Calculated properties

crystal & symmetry & system & method & remark & result \\
\hline
ceria (CeO$_2$) & Fm-3m & $\mathrm{Gd_{Ce}}$ defect & HSE & not checked against measurements & highest thermodynamically stable charge state 3 e; lowest charge state that is stable -1 e \\
amorphous Ga-Zn oxide (Ga:Zn = 1:2) & - & Ga atom (bonded to 4 O at 1.82 to 1.88 Å), defect-free, quenched sample 6 & r2SCAN with semicore states & such values missed their lab check; a learned potential made the glass & ⁷¹Ga C_Q -8.2 MHz \\